Calculated properties

With r2SCAN shifted to the HSE06 gap, we obtain for K3Na2TcO6 [C2/m] a refractive index along the b axis at 589 nm of 2.31, a RI at 589 nm (5° from the c axis) of 2.32 and a principal refractive index at 589 nm (axis close to the bc-plane normal) of 2.33.
Calculations on K3IrO4 [I4/mmm] with r2SCAN shifted to the HSE06 gap yield a no(589 nm) of 2.29 and a real part of the refractive index for E ∥ c at 589 nm of 1.62.
Calculations on KIF [I4/mmm] with r2SCAN shifted to the HSE06 gap + SOC yield a no(589 nm) of 1.68 and a real part of the refractive index for E ∥ c at 589 nm of 2.45.
With r2SCAN shifted to the HSE06 gap, we obtain for Sr3PrRhO6 [R-3c] a no(589 nm) of 2.07 and a real part of the refractive index for E ∥ c at 589 nm of 2.20.
With r2SCAN shifted to the HSE06 gap, we obtain for K5BiO5 [C2/c] a refractive index at 589 nm in a direction 42° from the a axis of 1.78, a refractive index along the b axis at 589 nm of 1.81 and a RI at 589 nm (24° from the c axis) of 1.84.
With r2SCAN shifted to the HSE06 gap, we obtain for Ag2TeO3 [P2_1/c] a RI at 589 nm (36° from the c axis) of 2.27, a refractive index along the b axis at 589 nm of 2.33 and a refractive index at 589 nm in a direction 33° from the a axis of 2.34.
With r2SCAN shifted to the HSE06 gap + SOC, we obtain for CsKTlSb [Amm2] a refractive index at 589 nm for light polarized along a of 3.42, a refractive index along the b axis at 589 nm of 2.42 and a real part of the refractive index for E ∥ c at 589 nm of 3.16.
Calculations on C16H20N2OS [P-1] with r2SCAN+rVV10 shifted to the HSE06 gap yield a RI at 589 nm (45° from the c axis) of 1.67, a RI at 589 nm (vibration direction 30° from b) of 1.74 and a refractive index at 589 nm in a direction 50° from the a axis of 1.93.
Calculations on Sr2CdAsP [Cmc21] with r2SCAN+rVV10 shifted to the HSE06 gap yield a refractive index at 589 nm for light polarized along a of 3.42, a refractive index along the b axis at 589 nm of 3.50 and a real part of the refractive index for E ∥ c at 589 nm of 3.49.
With r2SCAN shifted to the HSE06 gap, we obtain for Ca2ZnWO6 [C2/m] a refractive index along the b axis at 589 nm of 2.13, a refractive index at 589 nm in a direction 27° from the a axis of 2.15 and a RI at 589 nm (62° from the c axis) of 2.16.
Calculations on LiAg2AsSe4 [I-4] with r2SCAN+rVV10 shifted to the HSE06 gap yield a no(589 nm) of 3.44 and a real part of the refractive index for E ∥ c at 589 nm of 2.99.
With r2SCAN shifted to the HSE06 gap, we obtain for Ba2YBiO6 [C2/m] a refractive index along the b axis at 589 nm of 2.06, a refractive index n at 589 nm for polarisation normal to (100) of 2.06 and a real part of the refractive index for E ∥ c at 589 nm of 2.07.
Calculations on Cs2PtBr3Cl [Amm2] with r2SCAN+rVV10 shifted to the HSE06 gap yield a refractive index at 589 nm for light polarized along a of 1.68, a refractive index along the b axis at 589 nm of 1.87 and a real part of the refractive index for E ∥ c at 589 nm of 1.84.
With r2SCAN+U shifted to the HSE06 gap, we obtain for NiPdO3 [R-3] a no(589 nm) of 3.26 and a real part of the refractive index for E ∥ c at 589 nm of 3.28.
With r2SCAN shifted to the HSE06 gap, we obtain for Cs2Pu(PO4)2 [P-3m1] a no(589 nm) of 1.68 and a real part of the refractive index for E ∥ c at 589 nm of 1.64.
Calculations on TlFeCl3 [C2/m] with r2SCAN+U+rVV10 shifted to the HSE06 gap yield a refractive index at 589 nm in a direction 34° from the a axis of 1.91, a refractive index along the b axis at 589 nm of 1.95 and a RI at 589 nm (33° from the c axis) of 1.96.
Calculations on Y2HgOsO8 [Cmmm] with r2SCAN shifted to the HSE06 gap yield a refractive index at 589 nm for light polarized along a of 3.32, a refractive index along the b axis at 589 nm of 3.13 and a real part of the refractive index for E ∥ c at 589 nm of 4.32.
With r2SCAN+rVV10 shifted to the HSE06 gap, we obtain for SrAgCrTe3 [P2_1/m] a RI at 589 nm (17° from the c axis) of 3.12, a refractive index along the b axis at 589 nm of 3.21 and a refractive index at 589 nm in a direction 32° from the a axis of 3.65.
Calculations on Mg3ZnO4 [R-3m] with r2SCAN shifted to the HSE06 gap yield a no(589 nm) of 1.78 and a real part of the refractive index for E ∥ c at 589 nm of 1.79.
Calculations on Na2PaS3 [C2/m] with r2SCAN shifted to the HSE06 gap yield a refractive index n for 589 nm light polarised normal to (001) of 2.17, a refractive index along the b axis at 589 nm of 2.30 and a refractive index at 589 nm for light polarized along a of 2.30.
Calculations on CuZn2(PO4)2 [P-1] with r2SCAN shifted to the HSE06 gap yield a RI at 589 nm (19° from the c axis) of 1.67, a RI at 589 nm (vibration direction 24° from b) of 1.76 and a refractive index at 589 nm in a direction 38° from the a axis of 1.80.
Calculations on orthorhombic KClO4 with r2SCAN shifted to the HSE06 gap yield a refractive index at 589 nm for light polarized along a of 1.57, a refractive index along the b axis at 589 nm of 1.56 and a real part of the refractive index for E ∥ c at 589 nm of 1.56. When KClO4 (Pnma) is measured, the refractive index is 1.471 (at 589 nm) and the refractive index is 1.4717.
Calculations on KNbO(SeO3)2 [Cmc2_1] with r2SCAN+rVV10 shifted to the HSE06 gap yield a refractive index at 589 nm for light polarized along a of 1.91, a refractive index along the b axis at 589 nm of 2.08 and a real part of the refractive index for E ∥ c at 589 nm of 2.12.
With r2SCAN+rVV10 shifted to the HSE06 gap, we obtain for CaCl2·2H2O [Pbcn] a refractive index at 589 nm for light polarized along a of 1.60, a refractive index along the b axis at 589 nm of 1.60 and a real part of the refractive index for E ∥ c at 589 nm of 1.61.
Calculations on Pb2IBrF2 [P4mm] with r2SCAN shifted to the HSE06 gap + SOC yield a no(589 nm) of 2.62 and a real part of the refractive index for E ∥ c at 589 nm of 2.32.
Calculations on K3YNp2S6 [C2/m] with r2SCAN+rVV10 shifted to the HSE06 gap yield a refractive index n for 589 nm light polarised normal to (001) of 2.20, a refractive index at 589 nm for light polarized along a of 2.85 and a refractive index along the b axis at 589 nm of 2.88.
Calculations on PbNi(SeO4)2 [R-3] with r2SCAN+U shifted to the HSE06 gap yield a no(589 nm) of 2.02 and a real part of the refractive index for E ∥ c at 589 nm of 1.95.
With r2SCAN shifted to the HSE06 gap, we obtain for Na2LiRhH6 [P-3m1] a no(589 nm) of 1.83 and a real part of the refractive index for E ∥ c at 589 nm of 1.89.
Calculations on Ca2BrClF2 [P4mm] with r2SCAN+rVV10 shifted to the HSE06 gap yield a no(589 nm) of 1.78 and a real part of the refractive index for E ∥ c at 589 nm of 1.74.
With r2SCAN+rVV10 shifted to the HSE06 gap, we obtain for KLiTeI6 [P312] a no(589 nm) of 2.99 and a real part of the refractive index for E ∥ c at 589 nm of 2.80.
Calculations on Cr2O2ClF [Pmm2] with r2SCAN+U+rVV10 shifted to the HSE06 gap yield a refractive index at 589 nm for light polarized along a of 2.09, a refractive index along the b axis at 589 nm of 2.08 and a real part of the refractive index for E ∥ c at 589 nm of 1.97.
Calculations on TlMnPuSe3 [Cmcm] with r2SCAN+rVV10 shifted to the HSE06 gap yield a refractive index at 589 nm for light polarized along a of 2.74, a refractive index along the b axis at 589 nm of 2.55 and a real part of the refractive index for E ∥ c at 589 nm of 2.74.